Computed values

| Compound | Space group | Case | Theory | Remark | Result | expt. |
|---|---|---|---|---|---|---|
| Ag-Cu-In compound AgCuIn$_{4}$ | #97 | - | r²SCAN+D4 | - | density of states within about 0.4 eV of the Fermi energy 0.356 states/eV per atom | - |
| Ge3Si3C2 | R3m | neutral Si-on-Ge antisite (next to 4 Si), 32-atom cell | GGA-PBEsol | - | density of states within about 0.4 eV of the Fermi energy 0.182 states/eV per atom | - |
| YAuSn | P63mc | - | DFT-LDA | - | density of states within about 0.4 eV of the Fermi energy 0.229 states/eV per atom | - |
| tantalum tungsten molybdenum nitride (TaW$_{2}$Mo$_{2}$N$_{5}$) | #156 | - | r²SCAN+D3(BJ)-ATM | - | density of states within about 0.4 eV of the Fermi energy 0.451 states/eV per atom | - |
| alpha-MgPd$_{3}$ | - | substitutional Cd impurity at the Pd site (site 1 of 3), 16.7% Cd-doped | GGA-PBEsol | - | density of states within about 0.4 eV of the Fermi energy 0.329 states/eV per atom | - |
| Sc-Al compound ScAl$_{3}$ | #123 | substitutional Ge impurity at the Al site (site 1 of 2), 8.33% Ge-doped, under -1.5% (001) epitaxial strain | GGA-PBEsol | - | density of states within about 0.4 eV of the Fermi energy 0.349 states/eV per atom | - |
| Pd | #63 | - | GGA-PBEsol | doubtful | density of states within about 0.4 eV of the Fermi energy 1.720 states/eV per atom | - |
| manganese iron cobalt phosphide (MnFeCo$_{2}$P$_{2}$) | #31 | - | GGA-PBEsol | - | density of states within about 0.4 eV of the Fermi energy 0.632 states/eV per atom; spin polarization near the Fermi level -38.52 %; highest spin magnetic moment among all atomic sites 2.570 μB; energy of mixing ΔE$_{mix}$ (reference states: MnCoP and FeCoP, both in space group Pnma) 3.022 meV/atom | - |
| In$_{2}$Ga$_{2}$PSb$_{3}$ | #160 | substitutional Pb impurity at the Ga site (next to 3 P and 1 Sb), 25% Pb-doped | GGA-PBEsol | - | density of states within about 0.4 eV of the Fermi energy 0.185 states/eV per atom | - |
| Mg-Pd-Ag compound Mg$_{2}$PdAg | #123 | - | r2SCAN meta-GGA | - | density of states within about 0.4 eV of the Fermi energy 0.326 states/eV per atom | - |
| W-Mo compound WMo$_{2}$ | #164 | substitutional Nb impurity at the W site, +1.2% (0001) biaxial strain ({111} of the parent cubic lattice), 25% Nb-doped | GGA-PBEsol | - | density of states within about 0.4 eV of the Fermi energy 0.563 states/eV per atom | - |
| C15 ZrZn$_{2}$ | #227 | - | r2SCAN meta-GGA | - | density of states within about 0.4 eV of the Fermi energy 0.936 states/eV per atom | - |
| Ta-Ru compound TaRu$_{3}$ | #221 | substitutional Au impurity at the Ru site, 1/24 substitution | GGA-PBE | - | density of states within about 0.4 eV of the Fermi energy 1.057 states/eV per atom | - |
| manganese gallium germanide (MnGaGe) | #129 | - | DFT-LDA | - | density of states within about 0.4 eV of the Fermi energy 0.634 states/eV per atom; spin polarization near the Fermi level -36.97 %; highest spin magnetic moment among all atomic sites 1.759 μB | ordered moment = 1.66 μB (Cu2Sb type, for Mn, M(I) site) |
| Ge3C | P3m1 | neutral Ge-on-C antisite (site 1 of 2), 32-atom cell | GGA-PBE | - | density of states within about 0.4 eV of the Fermi energy 0.140 states/eV per atom | - |
| NbSi3C4 | P3m1 | B substituting for C (site 2 of 4), 1 in 16 | GGA-PBEsol | - | density of states within about 0.4 eV of the Fermi energy 0.283 states/eV per atom | - |
| VTaNbC3 | P3m1 | Hf substituting for Nb, 1 in 4 | DFT-LDA | doubtful: the cells may differ in a second way, such as a distortion that only some of them made, so their differences needn't come from the stated change | density of states within about 0.4 eV of the Fermi energy 0.369 states/eV per atom | - |
| 1T-TaS2 | P-3m1 | Sc substituting for Ta, 11.1% Sc | r²SCAN+D3(BJ) | - | density of states within about 0.4 eV of the Fermi energy 0.406 states/eV per atom | - |
| iron oxide (Fe$_{3}$O$_{4}$) | #141 | substitutional Mn impurity at the Fe site (4-fold site), 1/12 substitution | GGA-PBE | not the ground state; doubtful | density of states within about 0.4 eV of the Fermi energy 0.972 states/eV per atom; net spin magnetic moment per cell 50.33 μB | - |
| platinum telluride (PtTe$_{2}$) | #164 | neutral Pt vacancy defect, 27-atom supercell | GGA-PBE | - | density of states within about 0.4 eV of the Fermi energy 0.450 states/eV per atom | - |
| Si$_{5}$C | #44 | neutral C interstitial, 30-atom supercell | GFN1-xTB (tight binding) | - | density of states within about 0.4 eV of the Fermi energy 0.176 states/eV per atom | - |
| CdSiP$_{2}$ | #156 | neutral Cd-on-P antisite (next to 1 Cd and 3 Si), 36-atom supercell | DFT-LDA | - | density of states within about 0.4 eV of the Fermi energy 0.289 states/eV per atom | - |
| copper sulfide (CuS$_{2}$) | #205 | - | GGA-PBE | - | density of states within about 0.4 eV of the Fermi energy 0.462 states/eV per atom | - |
| TiMoTe4 | P-6m2 | neutral O interstitial, 24-atom cell | GGA-PBE | - | density of states within about 0.4 eV of the Fermi energy 0.363 states/eV per atom | - |